1. single gas-phase pair of neutral Na and Xe atoms, lowest-lying state found, central collision (b = 0), energy in the centre-of-mass frame: scalar-relativistic CCSD(T) (remark: not checked against measurements) internuclear separation at closest approach for E = 1000 eV 0.525 angstrom
2. a free-standing (112) film of 8 cation layers cut from tetragonal (P42/nmc) ZrO2, indexed on a 3.6 × 3.6 × 5.2 Å cell, with 1 HCl taken up on each face per 37 Å² cell: r2SCAN+rVV10 (remark: not checked against measurements; it may have no barrier to the lower form; sensitive to the arrangement of H; only metastable) relative change in interlayer spacing from the bulk value for cation layers 1 and 2 (layer 1 at the face with the higher vacuum level) -7.6 %, relative change in interlayer spacing from the bulk value for cation layers 2 and 3 (layer 1 at the face with the higher vacuum level) 3.8 %, relative change in interlayer spacing from the bulk value for cation layers 3 and 4 (layer 1 at the face with the higher vacuum level) -0.1 %, relative change in interlayer spacing from the bulk value for cation layers 4 and 5 (layer 1 at the face with the higher vacuum level) -0.3 %, relative change in interlayer spacing from the bulk value for cation layers 5 and 6 (layer 1 at the face with the higher vacuum level) -0.1 %, relative change in interlayer spacing from the bulk value for cation layers 6 and 7 (layer 1 at the face with the higher vacuum level) 3.8 %
3. the reaction IrO3* → IrO2* + O* on Ir(211): RPBE//rev-vdW-DF2 (remark: this method puts whole depositions too far uphill) ΔE_rxn (species adsorbed separately) -1.37 eV
4. amorphous In-Ga oxide (In:Ga = 1:5), O atom (bonded to 3 Ga at 1.78 to 1.99 Å), defect-free, quenched sample 2: HSE06 on r2SCAN geometries (remark: such values missed their lab check; a learned potential made the glass) NQCC C_Q for ¹⁷O 6.03 MHz
5. a-InGaZnO₄ with 6.9 OH/nm², reaction O-Ti(OiPr)3* + H2O → O-Ti(OH)(OiPr)2* + iPrOH (co-reactant's ligand exchange; following O-H* + Ti(OiPr)4 → O-Ti(OiPr)3* + iPrOH; the grafted Ti is bonded to one O and one OH of the surface), 1.16 nm² supercell: r2SCAN+rVV10 (remark: one patch of a glass that a learned potential made) length of the newly formed Ti-O bond in the product 1.91 angstrom
6. gaseous CuCl(thf), name: chloro(tetrahydrofuran)copper: B2GP-PLYP-D3(BJ)//ωB97X-D3(BJ) (remark: not checked against measurements; the double hybrid and the other functionals disagree) adiabatic ionization energy (AIE) 9.27 eV
7. Ta substituting for Mo adjacent to V_S in free-standing monolayer 2H-MoS₂: rev-vdW-DF2 (remark: not checked against measurements) complex binding energy (neutral pair from neutral constituents, energy cost of separating the pair) 0.08 eV
8. a-InZnO (In:Zn = 2:1), O atom (bonded to 3 In; 2.72 Å from the defect) at an O vacancy holding one H (charge +1; as H on metal; the missing O was bonded to 3 In and 1 Zn; nearest metals Zn at 1.8 Å, In at 2.1 Å, In at 2.3 Å, In at 2.6 Å and In at 3.4 Å): LAK on r2SCAN geometries (remark: such values missed their lab check; a learned potential made the glass) NQCC C_Q for ¹⁷O -3.83 MHz